Formula & Symmetry & Case & Theory & Remark & ΔE$_f$ [eV/atom] & experiment \\
\hline
Pb2Ge2S3Te3 & Cm & - & DFT-PBEsol & doubtful: it includes the strain energy of another functional's geometry & -0.13 & - \\
Na$_2$AuAs & Cmcm, no. 63 & - & PET-OMat-S (machine-learned potential) & - & -0.50 & - \\
In$_2$PAs & I-42d, no. 122 & - & PET-OMAD-S (machine-learned potential) & - & -0.20 & - \\
In$_2$Ga$_2$TeS$_3$ & R3m, no. 160 & - & PBE+D3(BJ) & - & -0.46 & - \\
Cs2AgBi & Cmcm & - & PET-OMat-S (machine-learned potential) & - & -0.33 & - \\
Nb$_3$SnS$_8$ & - & 2D sheet & DFT-PBEsol & - & -0.82 & - \\
wurtzite indium nitride & - & - & DFT-PBE & doubtful: it includes the strain energy of another functional's geometry & 0.00 & formation enthalpy = -4.8 kcal/mol (298 K) \\
zinc blende ZnS & - & - & PBEsol+D3 & doubtful: it includes the strain energy of another functional's geometry & -0.89 & formation enthalpy = -202.9 kJ/mol (sphalerite, 298 K) \\
α-quartz silica & P3$_1$21, no. 152 & - & DFT-PBE & doubtful: it includes the strain energy of another functional's geometry & -2.68 & formation enthalpy = -910.94 kJ/mol (alpha, 298 K) \\
polar orthorhombic zirconia & - & - & revPBE & doubtful: it includes the strain energy of another functional's geometry & -3.32 & ZrO2 (monoclinic, P21/c): formation enthalpy = -1080 kJ/mol (298 K) \\
HfWN2O2 & C2/m & - & DFT-PBEsol & doubtful & -1.80 & - \\
sodium orthosilicate & P-1, no. 2 & - & LAK & doubtful: it includes the strain energy of another functional's geometry & -2.35 & formation enthalpy = -503.5 kcal/mol (298 K) \\
fluorite-type scandium dihydride & Fm-3m, no. 225 & - & DFT-PBEsol & - & -0.76 & formation enthalpy = -200 kJ/mol \\
disilicon carbide & C222$_1$, no. 20 & - & DFT-PBE & - & 0.36 & - \\
Mg$_6$SeTe$_5$ & P-3m1, no. 164 & - & DFT (LDA) & doubtful: it includes the strain energy of another functional's geometry & -0.85 & - \\
tungsten disulfide & P6$_3$/mmc, no. 194 & 2D sheet, 1-layer & SevenNet-l3i5+D3(BJ) (machine-learned potential) & - & -0.87 & - \\